Simulation summary

clean Si(111)-2x2, adatom model, reaction Ge2H6(g) → GeH3* + GeH3* (dissociative adsorption; GeH3 goes to the Si rest atom and GeH3 to the Si adatom) at an adatom and the nearest rest atom (bare Si and bare Si), A = 1.54 nm² per surface cell / transition-state theory on r2SCAN+rVV10 (remark: this method missed its lab check on barriers) / log10 of the rate of crossing the barrier in s⁻¹ (from the gas at 1 Torr, per free site, 400 °C): 0.4 / log10 of the rate of crossing the barrier in s⁻¹ (from the gas at 1 Torr, per free site, 600 °C): 0.8 / log10 of the rate of crossing the barrier in s⁻¹ (from the gas at 1 Torr, per free site, 800 °C): 1.1 / log10 of the rate of crossing the barrier in s⁻¹ (from the gas at 1 Torr, per free site, 1000 °C): 1.3 / log10 of the rate constant of crossing the barrier in s⁻¹ (from the adsorbed state, 400 °C): 8.2 / log10 of the rate constant of crossing the barrier in s⁻¹ (from the adsorbed state, 600 °C): 9.1
cleavage of the SiF(NH₃)–F bond in gas-phase SiF₂(NH₃) / PBE0-D3(BJ)//ωB97X-D3(BJ) (remark: not checked against measurements) / bond dissociation energy at 0 K: 6.25 eV
amorphous indium gallium zinc oxide with an atomic ratio of In:Ga:Zn = 1:3:6, In atom (neighbours O at 2.13, 2.13, 2.15, 2.16, 2.23 and 2.27 Å; nearest metal Zn at 3.07 Å; 3.29 Å from the defect) at an O vacancy holding one H (charge 0; as H on metal; the missing O was bonded to 1 Ga and 3 Zn; nearest metals Ga at 1.8 Å, Zn at 2.0 Å, Zn at 2.0 Å, Zn at 2.6 Å and In at 3.3 Å) / HSE06 on r2SCAN geometries (remark: a learned potential made the glass; this form is never the stable one in HSE06) / net s spin on the atom (in its PAW sphere): 0.001 electrons / net p spin on the atom (in its PAW sphere): 0.001 electrons / net d spin on the atom (in its PAW sphere): 0.001 electrons
amorphous indium gallium zinc oxide with an atomic ratio of In:Ga:Zn = 2:1:3, O atom (bonded to 1 In, 1 Ga and 2 Zn; 3.31 Å from the defect) at interstitial H (charge -1; as H on metal; nearest metals In at 1.7 Å, Ga at 2.6 Å, Zn at 2.7 Å, Ga at 2.8 Å and Zn at 3.1 Å) / r2SCAN (remark: such values missed their lab check; a learned potential made the glass; usually not the lowest form at this charge; includes a lasting rearrangement of the glass) / quadrupole coupling C_Q of ¹⁷O: -1.02 MHz / field-gradient asymmetry η: 0.57
P42/nmc tetragonal ZrO₂, In on 6.25% of cation sites, compensating O vacancies on 1.56% of O sites, epitaxially strained to the (111) plane of the polar phase at 0% biaxial strain, in its own lowest-energy orientation, single Zr₃₀In₂O₆₃ SQS / LDA (remark: the same calculation in r2SCAN+rVV10 missed its lab check) / mean static permittivity (at fixed strain): 40.4 / static permittivity normal to the film (at fixed strain, with its fourfold axis at about 55° to the film's normal): 39.2 / lowest principal static permittivity (at fixed strain): 20.9 / middle principal static permittivity (at fixed strain): 49.2 / highest principal static permittivity (at fixed strain): 51.2
gas-phase reaction CoHCl → Co + HCl / ωB97M-V//PBE0-D3(BJ) (remark: not checked against measurements) / activation enthalpy at 298 K (one step): 223.7 kJ/mol / Gibbs energy of activation at 298 K and 1 bar (one step): 220 kJ/mol / Gibbs energy of activation at 500 K and 1 bar (one step): 219 kJ/mol / Gibbs energy of activation at 700 K and 1 bar (one step): 220 kJ/mol
In-doped wurtzite Al₀.₈₃Sc₀.₁₇N with In on 12.5% of cation sites, zero external stress, single Al₃₄Sc₈In₆N₄₈ SQS cell, concerted ferroelectric switching via layered hexagonal geometry / PBEsol (remark: not checked against measurements) / switching barrier: 160.9 meV per formula unit / energy of the reversed state relative to the start, with the dopants left in place: 2.6 meV per formula unit / spontaneous polarization (half the charge switched along c): 121.0 μC/cm²
gaseous Cu(NH2)(acac), name: (acetylacetonato)(amido)copper / PBE0-D3(BJ)//ωB97X-D3(BJ) (remark: not checked against measurements; the double hybrid and the other functionals disagree) / vertical electron affinity: 0.66 eV / adiabatic electron affinity: 1.34 eV / anion vertical detachment energy: 2.30 eV
amorphous In-Ga oxide (In:Ga = 1:2), In atom (bonded to 6 O at 2.04 to 2.40 Å), defect-free, quenched sample 2 / r2SCAN with semicore states (remark: such values missed their lab check, which had only other elements; a learned potential made the glass) / quadrupole coupling C_Q of ¹¹⁵In: -295 MHz
reaction Ta(N(CH3)2)3(NH2)* → Ta(N(CH3)2)3* + NH2* on N-terminated ε-TaN(10-11) / harmonic transition-state theory on RPBE//rev-vdW-DF2 (remark: a much lower path may exist) / log10 of the forward rate constant in s⁻¹ (200 °C): 6.7 / log10 of the forward rate constant in s⁻¹ (300 °C): 8.2 / log10 of the forward rate constant in s⁻¹ (400 °C): 9.3 / log10 of the backward rate constant in s⁻¹ (300 °C, per site at unit coverages): -0.5
aqueous cleavage of the Si-F bond of Si(SiH3)3-F (a cluster model of silicon after a halogen's etch) by HO2⁻ (keeping its O-O bond), 3 added explicit waters, c(etchant) = 1 mol/L, along the associative path / DLPNO-CCSD(T)/CBS//B3LYP-D4 plus ωB97M-V/SMD solvation (remark: this method missed its lab check) / Gibbs energy of the reactant complex relative to the separated reactants (25 °C): 23.7 kJ/mol / Gibbs energy of the first transition state relative to the separated reactants (Si-O forms, 25 °C): 40.2 kJ/mol / Gibbs energy of the intermediate relative to the separated reactants (adduct, 25 °C): -22.6 kJ/mol / Gibbs energy of the second transition state relative to the separated reactants (Si-F breaks, 25 °C): 10.1 kJ/mol / Gibbs energy of the product complex relative to the separated reactants (25 °C): -16.2 kJ/mol
Cu_Ru defect 2.1 Å beneath the Al/Ru-terminated (110) surface of RuAl / BEEF-vdW on rescaled rev-vdW-DF2 geometries (remark: the same calculation in rev-vdW-DF2 missed its lab check on pure metals) / substitution energy (Cu taken from solid Cu, Ru returned to solid Ru): 0.25 eV / segregation energy (from the like site 4.2 Å deep, negative if this site is favored): -0.13 eV